r2SCAN gives Pd8ZnBi2 (#12) a mean interband ε2 from 800 to 2500 nm of 47.
r2SCAN gives La2Ir2In (C2/c) a mean interband ε2 from 800 to 2500 nm of 33.
r2SCAN gives TaRh2Au (#59) a mean interband ε2 from 800 to 2500 nm of 42.
r2SCAN predicts that Y2Ni4CuSb3 (#115) has a mean interband ε2 from 800 to 2500 nm of 32.
r2SCAN predicts that VW4Al (#12) has a mean interband ε2 from 800 to 2500 nm of 37.
r²SCAN+rVV10 gives ZrNbTe3 (C2/m) a mean interband ε2 from 800 to 2500 nm of 11.
r2SCAN gives LaCoRhAs2 (#129) a mean interband ε2 from 800 to 2500 nm of 27.
r2SCAN predicts that ZrPtSb (#62) has a mean interband ε2 from 800 to 2500 nm of 25.
r2SCAN predicts that Pd7AgSb2 (#139) has a mean interband ε2 from 800 to 2500 nm of 32.
r²SCAN+rVV10 gives SrLa4Sb5 (Immm) a mean interband ε2 from 800 to 2500 nm of 10.
r2SCAN predicts that CaGaGe3 (P21/m) has a mean interband ε2 from 800 to 2500 nm of 9.4.
r2SCAN predicts that Ba2Ir5B4 (Fmmm) has a mean interband ε2 from 800 to 2500 nm of 19.
r2SCAN gives YScZr2 (#38) a mean interband ε2 from 800 to 2500 nm of 30.
r²SCAN+rVV10 predicts that Ca9Bi3N2 (P-3m1) has a mean interband ε2 from 800 to 2500 nm of 5.8.
r2SCAN gives TiAl2Ge (#139) a mean interband ε2 from 800 to 2500 nm of 28.
r2SCAN predicts that Sc2IrAl3 (P63/mmc) has a mean interband ε2 from 800 to 2500 nm of 36.
r2SCAN predicts that IrGa2 (#62) has a mean interband ε2 from 800 to 2500 nm of 7.8.
r2SCAN gives Zr5Si3Bi (#193) a mean interband ε2 from 800 to 2500 nm of 35.
r2SCAN predicts that Sc3PdAl3Ge2 (#189) has a mean interband ε2 from 800 to 2500 nm of 21.
r2SCAN gives HfPd6Ge (#65) a mean interband ε2 from 800 to 2500 nm of 30.
r2SCAN predicts that Mg2BiS (#166) has a mean interband ε2 from 800 to 2500 nm of 1.1.
r2SCAN predicts that TiTaFeRu (#99) has a mean interband ε2 from 800 to 2500 nm of 27.
r2SCAN gives ZrPt6Zn (P4/mmm) a mean interband ε2 from 800 to 2500 nm of 31.
r2SCAN predicts that YZr5Al3 (#193) has a mean interband ε2 from 800 to 2500 nm of 24.
r2SCAN gives Ti2VPdN (#123) a mean interband ε2 from 800 to 2500 nm of 30.
r2SCAN predicts that HfZrGa2 (Amm2) has a mean interband ε2 from 800 to 2500 nm of 23.
r2SCAN predicts that ScIrAl (#62) has a mean interband ε2 from 800 to 2500 nm of 24.
r²SCAN+rVV10 gives SnSbSe3 (P21/m) a mean interband ε2 from 800 to 2500 nm of 8.6.
r2SCAN gives Hf2TaIn (#123) a mean interband ε2 from 800 to 2500 nm of 22.
r2SCAN gives MgRh2PdB (#123) a mean interband ε2 from 800 to 2500 nm of 26.
r2SCAN gives Ta5W4Ru (P4/mmm) a mean interband ε2 from 800 to 2500 nm of 44.
r2SCAN gives ScHf3N2 (#164) a mean interband ε2 from 800 to 2500 nm of 18.